Computed values

We ran r²SCAN on the (110) surface of sigma-Ta2Al [P42/mnm] (ending in TaAl (out of TaAl2) over Ta2Al2) and found that its work function is 4.32 eV.

We ran HSE on P on C's site next to interstitial C in 4H-SiC [P63mc] (remark: P_C–C_i(0) is lower with its parts further apart) and found that its binding energy (positive if they attract) (between neutral defects) is 1.15 eV.

When a (101̄0)-oriented surface of CaCO₃ [P321] (outermost layer O, subsurface CaCO) is calculated with r²SCAN, the mean surface energy is 0.68 J/m², the filled surface states above valence top is 0.62 eV and the mean tensile surface stress averaged over directions is 0.0 N/m. In experiments on CaCO3 (R-3c), the surface energy is 0.23 J/m² (single crystal, 298 K).

We ran r2SCAN+rVV10 on Ba₃Ti₂S₇ [Cmmm] and found that its energy above hull is 79 meV/atom, its cohesive energy is 5.16 eV/atom and its density is 4.29 g/cm³.

We ran r2SCAN with HSE06 band edges on Al vacancy in Sr3Al3Ge2SbO14 [P321] and found that its transition level above valence band (+3/+2) is 0.58 eV, its transition level below conduction band (+3/+2) is 4.88 eV, its transition level above valence band (+2/+1) is 1.44 eV, its transition level below conduction band (+2/+1) is 4.03 eV, its transition level above valence band (-2/-3) is 3.20 eV and its transition level below conduction band (-2/-3) is 2.26 eV.

When a H interstitial (Hᵢ) in In₃AsSe₆ [P1̄] is calculated with r2SCAN+rVV10 with HSE06 band edges, the transition level above valence band (+1/-1) is 1.15 eV and the transition level below conduction band (+1/-1) is 0.26 eV.

We ran r2SCAN+rVV10 on a disordered solid solution of ZrTe₁.₅Se₁.₅ [P2₁/m] and found that its energy of formation is -1.01 eV/atom.

We ran r²SCAN on a (102)-oriented surface of LaPdAsO [P4/nmm] (outermost layer PdO, subsurface As) and found that its work function is 3.70 eV.

We ran r²SCAN on the (0001) surface of Pt2Al3 [P-3m1] (ending in Al over Pt) and found that its outer atoms move out from slab middle (Al) is -0.10 Å.

When V on Ga's site in Ag2Ga2SeS3 [C2] is calculated with r2SCAN with HSE06 band edges, the zero phonon line (electron capture at charge +1) is 1.35 eV, the relaxation energy (electron capture at charge +1) is 0.20 eV, the mean phonon energy (electron capture at charge +1) is 36 meV, the lower bound on the Huang Rhys factor (electron capture at charge +1) is 5.6, the classical barrier to nonradiative capture (electron capture at charge +1) is 1.64 eV and the emission peak if radiative (electron capture at charge +1) is 1.15 eV.

When a (110)-oriented surface of SrMoSiO₅ [C2/c] (outermost layer SiO, subsurface O, from the bulk band edges) is calculated with HSE, the ionization energy is 6.46 eV.

When F on O's site in PbTi3O7 [P21/m] (site 2e at 0.83 0.25 0.94, in the growth that favours it most) is calculated with r2SCAN with HSE06 band edges (remark: further charges may be stable), the formation energy with Fermi level in mid gap is -0.55 eV.

We ran r²SCAN on the (111) surface of Ni9AlB8 [Cmcm] (ending in Ni over B) and found that its work function is 5.05 eV.

We ran HSE on a Cd vacancy (V_{Cd}) in Cd₂(SO₄)(OH)₂ [C2/c] and found that its transition level above valence band (+2/+1) is 0.38 eV and its transition level below conduction band (+2/+1) is 4.20 eV.

When vanadium at the Ge position in Ag₂BeGeSe₄ [I4̄] (at the chemical potential limit most favorable to the defect) is calculated with r2SCAN with HSE06 band edges, the formation energy with Fermi level at valence band top (charge +1) is 0.26 eV, the formation energy with Fermi level at valence band top (charge 0) is 0.67 eV and the formation energy with Fermi level at valence band top (charge -1) is 1.61 eV.

We ran HSE on N on S's site in RbCu2VS4 [Ama2] (site 4b at 0.25 0.3 0.51) and found that its transition level above valence band (0/-1) is 0.49 eV and its transition level below conduction band (0/-1) is 1.66 eV.

We ran r2SCAN with HSE06 band edges on Ti at the Al position (Ti_{Al}) in alpha-quartz-type AlPO₄ and found that its emission width at 300 K (hole capture at charge 0) is 0.89 eV.

We ran HSE on Mg at the Al position adjacent to Hf at the Al position (Mg_{Al}–Hf_{Al}) in alpha-Al₂O₃ and found that its net spin moment (charge +1) is 1 μB, its net spin moment (charge 0) is 0 μB, its net spin moment (charge -1) is 1 μB and its net spin moment (charge -2) is 0 μB.

When a Li interstitial adjacent to As at the N position (Liᵢ–As_{N}) in wurtzite GaN is calculated with HSE (remark: shallow levels aren't counted), the highest stable charge is 2 e and the lowest stable charge is 1 e.

We ran r²SCAN on a (101)-oriented surface of SrIrPdGaSn [P4/nmm] (outermost layer 2 Sr, subsurface PdGa and, on the other side, outermost layer PdGa, subsurface Ir) and found that its mean surface energy is 1.06 J/m² and its mean tensile surface stress averaged over directions is 0.9 N/m.

When a (010)-oriented surface of BaMn₂O₃ [Immm] (outermost layer BaMn₂O₃, subsurface BaMn₂O₃, from the bulk band edges) is calculated with HSE, the ionization energy is 4.09 eV.

We ran HSE on F at the O position (F_{O}) in wakefieldite (YVO₄) (remark: further charges may be stable) and found that its emission width at 300 K (hole capture at charge 0) is 0.79 eV.

When F on Se's site in Hf2N2Se [P63/mmc] is calculated with r2SCAN with HSE06 band edges, the transition level above valence band (+1/0) is 1.46 eV and the transition level below conduction band (+1/0) is 0.01 eV.

When diffusion of interstitial W in ZnS [F4̄3m] (zinc-blende, q=0) is calculated with HSE (remark: The program warned of excitonic_instability at the lowest form or on the highest hop, so an electronic state may not be the lowest; At the highest saddle the closed shell isn't the lowest electronic state; If the spin changes on the way, to 4 unpaired electrons, the barrier in r2SCAN could be as low as 0.61 eV; If the spin changes on the way, to 4 unpaired electrons, the barrier in HSE06 could be as low as 0.64 eV; If the spin changes on the way, to 2 unpaired electrons, the barrier in r2SCAN in the smaller cell could be as low as 0.98 eV), the migration barrier (in all three dimensions) is 1.50 eV.